First-principles data

Si(100)-(2×1) surface with all dimers doubly occupied by Cl (one per dimer atom), one impact of a neutral 25 eV Cl atom, incident along the surface normal, on a trajectory passing 1.91 Å from the Si atom 1.2 Å below the top and 0.14 Å from the Si atom 2.5 Å below the top, substrate at 0 K, depth measured down from the topmost host atom, negative above it | r2SCAN molecular dynamics (remark: one trajectory, not a mean) | kinetic energy of the projectile (at 33.3 fs): 25.40 eV | kinetic energy of the projectile (at 38.6 fs): 25.27 eV | kinetic energy of the projectile (at 51.7 fs): 6.16 eV | kinetic energy of the projectile (at 90.5 fs): 0.25 eV | kinetic energy of the projectile (at 257.4 fs): 0.05 eV | kinetic energy of the projectile (at 383.4 fs): 0.66 eV